Computed values

formula  case  theory  remark  electric quadrupole interaction constant C_Q(⁶⁷Zn) [MHz]
amorphous InGaZnO4  Zn atom (bonded to 4 O; to 5 O without the defect; 3.73 Å from the defect) at interstitial H (charge -1; as H on metal; nearest metals Zn at 1.7 Å, In at 1.8 Å, Zn at 2.8 Å, In at 2.8 Å and Ga at 2.9 Å)  HSE06 on r2SCAN geometries  such values missed their lab check; a learned potential made the glass; usually not the lowest form at this charge; the sign means little, as η is near 1  -29.9